ZrO2 in the tetragonal P42/nmc structure with Er replacing 6.25% of the cations, charge-balanced by vacancies on 1.56% of the O sites (epitaxial constraint: polar phase (111), biaxial strain 0%, orientation of lowest energy for this phase, 1 SQS, Zr30Er2O63) was studied in GGA-PBEsol (remark: not checked against measurements), where its mean optical permittivity equals 5.50.
the P21/c monoclinic phase of HfO2 with Ca dopants at 3.12% of cation sites and charge-neutralizing O vacancies at 1.56% of sites (zero external stress, random alloy modelled by one Hf31CaO63 SQS) was studied in HSE (remark: not checked against measurements), where its mean optical permittivity equals 4.21.
Within LDA, tetragonal (P42/nmc) Hf0.5Zr0.5O2 with Sr on 3.12% of the cation sites and compensating vacancies on 1.56% of the O sites (clamped to the polar phase's (111) plane at -1% biaxial strain, in its own lowest orientation, one quasi-random Zr16Hf15SrO63 cell) (remark: not checked against measurements; the tetragonal cell is distorted, and is tetragonal only on average) is found to have a mean optical permittivity of 5.31.
Within r²SCAN+rVV10, t-phase Hf0.5Zr0.5O2 (space group P42/nmc) with 12.5 cation% Al and 12.5 cation% Ta (zero external stress, random alloy modelled by one Hf12Zr12Al4Ta4O64 SQS) (remark: not checked against measurements; the tetragonal cell is distorted, and is tetragonal only on average) is found to have a mean optical permittivity of 4.76.
Within r²SCAN+rVV10, Hf0.5Zr0.5O2 (polar orthorhombic Pca2₁) doped with Gd on 12.5% of the cation sublattice and charge-balanced by vacancies on 3.12% of O sites (zero external stress, random alloy modelled by one Hf14Zr14Gd4O62 SQS) (remark: not checked against measurements) is found to have a mean optical permittivity of 4.76.
Within GGA-PBEsol, polar orthorhombic (Pca2_1) ZrO2, La on 6.25% of cation sites, Ga on 6.25% of cation sites, compensating O vacancies on 3.12% of O sites (zero external stress, random alloy modelled by one Zr28La2Ga2O62 SQS) (remark: not checked against measurements; the polar phase is strongly distorted) is found to have a mean optical permittivity of 5.36.
HfO2 in the tetragonal P42/nmc phase with 6.25% silicon substitution on the cation sublattice (epitaxial constraint: polar phase (111), biaxial strain -1%, orientation of lowest energy for this phase, 1 SQS, Hf30Si2O64) was studied in GGA-PBEsol (remark: not checked against measurements; the tetragonal cell is distorted, and is tetragonal only on average), where its mean optical permittivity equals 5.00.
La,Ge-codoped m-ZrO2 (P21/c), 6.25% La and 3.12% Ge per cation site, compensating V_O on 1.56% of O sites (zero external stress, random alloy modelled by one Zr29La2GeO63 SQS) was studied in LDA (remark: not checked against measurements), where its mean optical permittivity equals 5.21.
Y,Ti-codoped m-ZrO2 (P21/c), 6.25% Y and 3.12% Ti per cation site, compensating V_O on 1.56% of O sites (zero external stress, random alloy modelled by one Zr29Y2TiO63 SQS) was studied in HSE (remark: not checked against measurements), where its mean optical permittivity equals 4.46.
the P21/c monoclinic phase of HfO2 with La dopants at 18.8% of cation sites and charge-neutralizing O vacancies at 4.69% of sites (zero external stress, random alloy modelled by one Hf26La6O61 SQS) was studied in GGA-PBEsol (remark: not checked against measurements), where its mean optical permittivity equals 4.84.
Within LDA, HfO2 in the tetragonal P42/nmc structure with Be replacing 3.12% of the cations, charge-balanced by vacancies on 1.56% of the O sites (epitaxial constraint: polar phase (001), biaxial strain -2%, orientation of lowest energy for this phase, 1 SQS, Hf31BeO63) (remark: not checked against measurements; the tetragonal cell is distorted, and is tetragonal only on average) is found to have a mean optical permittivity of 5.11.
tetragonal (P42/nmc) Hf0.75Zr0.25O2 with Al on 12.5% of the cation sites and compensating vacancies on 3.12% of the O sites (stress-free, one quasi-random Hf21Zr7Al4O62 cell) was studied in GGA-PBEsol (remark: not checked against measurements; the tetragonal cell is distorted, and is tetragonal only on average), where its mean optical permittivity equals 4.97.
HfO2 in the tetragonal P42/nmc structure with Yb replacing 12.5% of the cations, charge-balanced by vacancies on 3.12% of the O sites (zero external stress, random alloy modelled by one Hf28Yb4O62 SQS) was studied in r²SCAN+rVV10 (remark: not checked against measurements; the tetragonal cell is distorted, and is tetragonal only on average; the cell is held, and may deform if free; the atoms moved further after the cell was relaxed, which leaves some stress; nearer to cubic than to tetragonal), where its mean optical permittivity equals 4.64.
silicon-doped tetragonal Hf0.5Zr0.5O2 (P42/nmc) with 3.12% of cation sites taken by Si and 1.56% of O sites empty without charge compensation (zero external stress, random alloy modelled by one Zr16Hf15SiO63 SQS) was studied in LDA (remark: not checked against measurements), where its mean optical permittivity equals 5.59.
ZrO2 in the tetragonal P42/nmc phase with 25% cerium substitution on the cation sublattice (zero external stress, random alloy modelled by one Zr24Ce8O64 SQS) was studied in HSE (remark: not checked against measurements), where its mean optical permittivity equals 4.97.
Within r²SCAN+rVV10, Hf0.5Zr0.5O2 in the tetragonal P42/nmc structure with Mg replacing 3.12% of the cations, charge-balanced by vacancies on 1.56% of the O sites (epitaxial constraint: polar phase (111), biaxial strain +2%, orientation of lowest energy for this phase, 1 SQS, Zr16Hf15MgO63) (remark: not checked against measurements; the tetragonal cell is distorted, and is tetragonal only on average) is found to have a mean optical permittivity of 4.81.